Calculated properties

Task: estimate the r2SCAN+rVV10//rev-vdW-DF2 result for CH2 on the (100) surface of iridium (remark: the same calculation in rev-vdW-DF2 missed its lab check).
Answer: formation energy w.r.t. CH4(g) + H2(g) 0.30 eV

Task: estimate the r2SCAN on HSE06 geometries result for Rh on the Zn site (Rh_Zn) in B4 ZnO (charge +2, spin 1/2, about Cs symmetry, nucleus: Zn with 4 O at 1.94 to 2.06 Å, 3.42 Å from the atom with the most spin, mean of 2 alike).
Answer: eQV_zz/h (⁶⁷Zn) 21.7 MHz and site spin magnetisation (Voronoi-cell integration) 0.006 electrons

Task: estimate the RPBE on r2SCAN geometries result for Ir diffusion via vacancies in MoSi2 (I4/mmm) (solute Ir substituted for Si plus an Si vacancy as the starting pair, whose minimum-energy configuration has Ir on the Mo site, rich conditions bounded by the pure elements or by vacancies forming spontaneously, ignoring competing phases) (remark: the same calculation in r2SCAN missed its lab check; may not be converged with the cell's size; an upper bound; diffusion in real samples may be far faster).
Answer: diffusion activation energy at the equilibrium vacancy concentration under Mo-rich conditions 1.53 eV and diffusion activation energy at the equilibrium vacancy concentration under Si-rich conditions 2.22 eV

Task: estimate the ωB97M-V/C-PCM//B3LYP-D4 result for the splitting of the germanium model compound Ge(GeH3)3-GeH3 at the Ge-Ge bond by the NH2O⁻ anion in water (extra explicit H2O: 3, etchant: 1 mol/L, pathway: direct, no adduct) (remark: this method missed its lab check; no saddle was found, so a constrained structure stands in for it).
Answer: Gibbs energy at 25 °C of transition state 1 (Ge–O formation with Ge–Ge scission) with respect to the infinitely separated reactants 95.1 kJ mol⁻¹

Q: What does PBEsol give for the band of the antisymmetric Sn-H stretch of SnH2 bonded to Ge (one mode per cell) at the reacting site after the step SnH4(g) → SnH3* + H* (at neighbouring atoms of two dimers in one row (bare Si and bare Ge)) on bare Si(001)-2×1 (slab model with a cell area of 2.4 nm²) (remark: the product may have lower forms)?
A: The bond length averaged over the stretching bonds is 1.724 Å.

Task: estimate the HSE06 result for an Y–N defect pair (Y_Hf–N_O) in zircon-type HfSiO4 (ground-state structure at each charge state q) (remark: not checked against measurements).
Answer: relaxation volume in charge state 0 11.4 Å³

Q: What does DLPNO-CCSD(T)/CBS//B3LYP-D4 plus ωB97M-V/SMD solvation with no outer waters give for the ligand exchange reaction [Co(H2O)6]³⁺ + C3H3N2⁻ → [Co(C3H4N2)(OH)(H2O)4]²⁺ + H2O in water (ligand, in any protonation state: imidazole) (remark: the same calculation in ωB97M-V/SMD missed its lab check; the method's mean absolute error on like measurements is 9.5 log units)?
A: The log10 K_assoc at T = 25 °C is 35.6.

Task: estimate the optB86b-vdW on r2SCAN geometries result for Sc diffusion via vacancies in NbN (P-6m2) (substitutional on the Nb site, paired with V_Nb) (remark: not checked against measurements).
Answer: impurity–vacancy binding energy (positive if attractive) 0.48 eV

Q: What does PBEsol ΔSCF on r2SCAN+rVV10 geometries give for a C atom (bonded to H and 2 C, and to Rh of the surface; one of 4 alike) of intact adsorbed RuCp2 on clean Rh(111) (θ = 1.01 nm⁻²) (remark: not checked against measurements; partly dissociated, with a bond stretched by over 18%; at best metastable, as a reacted form is lower)?
A: The work-function-corrected C 1s BE shift (adsorbate-free surface Φ added) relative to C bonded to H, 2 C and Ru in gas-phase Ru(C5H5)2 is -1.10 eV.

Q: What does TASK on r2SCAN geometries give for BP (F-43m) with 6.25% of the B atoms replaced by Be (2.7×10²¹ cm⁻³) (non-SOC calculation, ordered array of neutral impurities, host at its undoped r2SCAN lattice constants) (remark: not checked against measurements)?
A: The number of valence-band holes per acceptor is 1.

Task: estimate the r2SCAN+rVV10 with PBEsol's Born charges and ε∞ result for RP-structured Ba5Hf4O13 (zero stress, I4/mmm, ideal RP cell axes a ≤ b, monodomain, 0 K, clamped).
Answer: static εr (E ∥ a) 32.9, static dielectric constant along b 32.9 and static relative permittivity along the c axis 24.9

Q: What does ωB97M-V/C-PCM//B3LYP-D4 give for the aqueous oxidation of the Si-B bond of SiH2(OH)-BH3⁻ (a cluster model of boron-doped silicon) by H2O2 with HF (3 further explicit waters, etchant at 1 mol/L, its parts already together, one-step oxidation) (remark: this method missed its lab check)?
A: The Gibbs energy change ΔG for forming the prereaction complex from the separated reactants at 25 °C is 8.4 kJ mol⁻¹ and the ΔG of the product complex vs. separated reactants (25 °C) is -482.3 kJ mol⁻¹.

Q: What does r2SCAN+rVV10 give for layered hexagonal (held flat) GaN with Be on 8.33% of the cation sites and Hf on 8.33% of the cation sites (stress-free, one quasi-random Ga40Be4Hf4N48 cell) (remark: not checked against measurements)?
A: The lattice constant a is 3.296 Å and the unit-cell edge c is 4.747 Å.

Q: What does HSE06 give for a vacancy–Y defect pair (V_F–Y_Ca) in α-CaF2 (ground-state structure at each charge state q) (remark: not checked against measurements)?
A: The (0/−) defect level above the top of the valence band is 9.10 eV, the pressure coefficient of the (0/-1) transition level relative to the valence band maximum is 42 meV/GPa and the ∂(E_CBM − ε(0/-1))/∂P is 34 meV/GPa.

Q: What does rev-vdW-DF2 give for Al(CH3)2Cl adsorbed on Al-terminated RuAl(100) precovered with 2.5 Me-amd per nm² (1.61 nm² cell, Me-amd: N,N'-dimethylacetamidinate)?
A: The shortest Al–Ru bond length between adsorbate and surface is 2.57 Å, the minimum Al-Al bond length between adsorbate and surface is 2.60 Å, the shortest C–Al bond length between adsorbate and surface is 2.28 Å, the shortest Cl–Al bond length between adsorbate and surface is 2.42 Å, the longest Al-C bond length in the adsorbate is 2.12 Å and the intramolecular Al–Cl bond length of the adsorbed species is 2.38 Å.

Task: estimate the HSE06 on r2SCAN geometries result for a Ga atom (bonded to 4 O at 1.83 to 1.90 Å) in amorphous gallium zinc oxide with an atomic Ga:Zn ratio of 2:1 (sample 4, generated by quenching, no defect introduced) (remark: such values missed their lab check; a learned potential made the glass).
Answer: ⁷¹Ga NMR quadrupolar coupling parameter C_Q 20.0 MHz

Task: estimate the PBEsol on HSE06 geometries result for the model's 12 Hf atoms bonded to seven O in the amorphous HfO2 in a stack of HfO2/SiO2 on Si0.5Ge0.5(001) pseudomorphically strained to Si (remark: atoms' shifts narrowly missed their lab check; one small model of the interface; the alloy is an ordered stand-in; the frozen core made Hf's shifts 21% too large in test molecules).
Answer: avg. initial-state Hf 4f CLS vs. mean BE in the a-HfO2 interior -0.02 eV, lower end of the range of initial-state Hf 4f binding energy shifts from the average line inside the amorphous HfO2 -0.32 eV and maximum initial-state Hf 4f core-level shift relative to the mean line inside the amorphous HfO2 0.38 eV

Task: estimate the ωB97M-V//r2SCAN+rVV10 result for the etch step (*O)2SiF2 + ClF3(g) → (*O)SiF3 + *OClF2 (ClF3 breaking the Si-O back bond) on α-quartz SiO2(0001) carrying 9.7 F per nm² (in-plane supercell area: 1.44 nm2) (remark: not checked against measurements).
Answer: ΔE_rxn (separated reactants → product, most favourable site found) 0.23 eV

Task: estimate the r2SCAN-D4/SMD//B3LYP-D4 result for the aqueous cleavage of the Hf-N bond of HfF3-NHHf(OH)3 (a cluster model of the oxidised surface of a nitride of Hf) by acid hydrolysis with H3O⁺ (3 further explicit waters, etchant at 1 mol/L, hydrolysis) (remark: this method missed its lab check; includes the metal's uptake of water; the metal may hold too few waters; forms with a further bridge, which can be much lower, were left out).
Answer: Gibbs energy change ΔG for forming the prereaction complex from the separated reactants at 25 °C -204.5 kJ mol⁻¹, free energy change from the separate reactants to the Hf-N bond-breaking transition state at 25 °C -134.3 kJ mol⁻¹ and ΔG of the product complex vs. separated reactants (25 °C) -250.1 kJ mol⁻¹

Task: estimate the ωB97M-V//ωB97X-D3(BJ) result for an intermediate of the gas-phase reaction MoH2Cp2 + Si(CH3)(OSiH3)3 → MoH2(CH3)Cp + Si(OSiH3)3(cyclo[CHCHCHCHCH]) (singlet, whose only reacting bonds are the old Mo-C and the new Mo-C; second reactant: a molecular model of a methyl; surface modeled: a low-k organosilicate) (remark: not checked against measurements).
Answer: enthalpy relative to the separated reactants at 298 K 182.7 kJ mol⁻¹

Q: What does optB86b-vdW on r2SCAN geometries give for Ir migration by the interstitial mechanism in TiSi (Pnma) (axes b < c < a) (remark: not checked against measurements)?
A: The migration energy along [010] is 1.54 eV, the barrier to long-range 3D migration is 1.57 eV and the formation energy of the highest transition state for Ir migration, referenced to bulk Ir is 4.64 eV.

Task: estimate the harmonic transition-state theory on RPBE//rev-vdW-DF2 result for the reaction CH3CO* → CH2CO* + H* on Pt(111).
Answer: log10 of the forward rate coefficient in s⁻¹ at 200 °C 3.7, log10 of the forward rate coefficient in s⁻¹ at 300 °C 5.4, log10 of the forward rate coefficient in s⁻¹ at 400 °C 6.5 and lg(k_rev/s⁻¹) at 300 °C, site-normalised, unit coverages 5.1

Task: estimate the r²SCAN result for Rh interstitial in a-Si4O5N2 (net charge 0, mean of per-cell minimum-energy sites) (remark: a learned potential made the glass).
Answer: net Bader charge of Rh -0.07 e and M_tot 1 Bohr magnetons

Task: estimate the r2SCAN + T-matrix and Boltzmann transport result for Fe on the Al site (Fe_Al) in wurtzite AlN (orientation-averaged, defect charge +2, spin moment 3 μB, neglecting scattering by free electrons and holes) (remark: this method missed its lab check on dopants that give free carriers; the defect's scattering is probably a little low; leaves out scattering by the defect's spin or reorientation; rough, as its electronic state depends on the k-points; the force constants are rough).
Answer: critical defect concentration for a 10% drop in κL at room temperature 3.5e+18 cm^-3 and critical defect concentration for a 50% drop in κL at room temperature 4.5e+19 cm^-3

Task: estimate the PBEsol result for monoclinic (P21/c) HfO2 with Sc on 9.38% of the cation sites and V on 9.38% of the cation sites (stress-free, one quasi-random Hf26Sc3V3O64 cell) (remark: not checked against measurements).
Answer: direction-averaged optical permittivity 5.41

Q: What does LAK on r2SCAN geometries give for an O atom (bonded to 1 In and 2 Ga; to 3 Ga without the defect; 3.82 Å from the defect) at an O vacancy (charge +2; the missing O was bonded to 2 Ga; nearest metals Ga at 1.9 Å, Ga at 2.7 Å, Ga at 2.8 Å, In at 2.8 Å and Ga at 3.1 Å) in amorphous indium gallium oxide with an atomic In:Ga ratio of 1:2 (remark: such values missed their lab check; a learned potential made the glass)?
A: The C_Q (e²qQ/h) of ¹⁷O is 3.48 MHz.

Q: What does HSE06 on r2SCAN geometries give for the recoil ejection of GeCl from the surface of Cl/Ge(100) at a coverage of 6.3 nm⁻² (substrate initially bare with p(2×2) buckled dimers) (COM kick to GeCl along the outward normal, 3 Ge-Ge bonds to slab, group's Ge at depth 2.03 Å from topmost atom, A_cell = 1.28 nm², T = 0 K) (remark: the same calculation in r2SCAN missed its lab check on differences between elements' cohesive energies)?
A: The ΔE for removal of neutral GeCl to infinity (all atoms frozen) is 4.87 eV.

Task: estimate the r2SCAN+rVV10 result for wurtzite-structure GaN containing 4.17 at.% strontium and 4.17 at.% germanium relative to total cations (0 GPa, Ga44Sr2Ge2N48 quasirandom supercell, single configuration).
Answer: ECN of N 3.8 and mean bond length of nitrogen atoms 1.946 Å

Task: estimate the r²SCAN result for a Ga atom (bonded to 4 O; 3.47 Å from the defect) at interstitial H (charge -1; as H on metal; nearest metals Ga at 1.6 Å, Ga at 1.9 Å, Ga at 2.9 Å, Ga at 3.0 Å and Ga at 3.4 Å) in amorphous Ga2O3 (remark: such values missed their lab check; a learned potential made the glass; usually not the lowest form at this charge; includes a lasting rearrangement of the glass).
Answer: ⁷¹Ga NMR quadrupolar coupling parameter C_Q 20.1 MHz and EFG asymmetry parameter η 0.70

Q: What does LAK on r2SCAN geometries give for GaSb:Be (F-43m, N_Be = 5.5×10²⁰ cm⁻³, 3.12% of Ga sites) (ordered doping with neutral centers, lattice parameters constrained to undoped r2SCAN+rVV10 values, excluding spin-orbit coupling) (remark: not checked against measurements)?
A: The shift of the lowest split CBM level upon doping is 0.057 eV, the Bloch spectral weight of the lowest-lying level of the split CB edge is 90 %, the ΔEC on doping, 2nd-lowest sublevel of the split edge is 0.250 eV and the spectral weight carried by the second-lowest level arising from the conduction-band-edge splitting is 7 %.

Task: estimate the PBEsol on r2SCAN geometries result for Ni on the N site (Ni_N) in Ta5N6 (P63/mcm) (remark: not checked against measurements).
Answer: defect formation energy of dissolved Ni, chemical potentials set by bulk Ni and N2 3.21 eV

Q: What does TASK give for an O vacancy with added OH near the interface of nitrided SiO2 on the polar faces of 4H-SiC (0.9 Å into nitrided a-SiO2 from interface 1 (Si-face 4H-SiC(0001)/SiO2)) (remark: one site in one model; shallow levels aren't counted; a lower structure may be missing)?
A: The equilibrium defect charge at EF − EV = 0, referenced to the 4H-SiC valence band is 1 e and the most stable charge state when EF lies at the CBM of 4H-SiC is -1 e.